Simulation summary

Task: estimate the GFN1-xTB (tight binding) result for SnSi$_2$Ge$_3$ in C222$_1$.
Answer: bulk modulus B$_0$ 75 GPa

Task: estimate the DFT-r2SCAN result for B27-TiB (110) (5.4 Å film).
Answer: density of states within about 0.2 eV of the Fermi energy 0.725 states/eV per atom

Task: estimate the HISS result for Mo$_4$W$_2$Nb (110) in I4mm (11.1 Å film).
Answer: calculated electronic band gap 0.0 eV

Task: estimate the r2SCAN+rVV10+SOC result for a Cu substitutional on Zn (CuZn) in ZnIrMg$_6$ in I4/mmm (1 in 9) (remark: doubtful: it includes the strain energy of another functional's geometry).
Answer: substitution energy 0.0 eV

Task: estimate the DFT (LDA) result for NiCo$_2$Te$_6$ in P-31m.
Answer: Voigt–Reuss–Hill shear modulus 29.61 GPa, aggregate Young's modulus Y (VRH) 77.50 GPa, elastic stiffness constant C$_{11}$ 143.6 GPa, elastic stiffness constant C$_{12}$ 64.23 GPa, elastic stiffness constant C$_{13}$ 41.27 GPa and elastic stiffness constant C$_{33}$ 73.12 GPa

Task: estimate the DFT (LDA) result for CsRbPtC2 in P3m1 (remark: doubtful: it includes the strain energy of another functional's geometry).
Answer: heat of formation 0.0 eV atom⁻¹

Q: What does r2SCAN+D3(BJ) give for a neutral Sn-on-S antisite (site 8 of 8) in Hf2TiSnS8 in P3m1 (36-atom cell)?
A: The mean outward relaxation of the nearest neighbours around the defect is 0.040 Å and the maximum change in position of a host atom is 0.217 Å.

Task: estimate the DFT-HSE06 result for VInO3 in R3c (remark: doubtful: it includes the strain energy of another functional's geometry).
Answer: heat of formation -2.2 eV atom⁻¹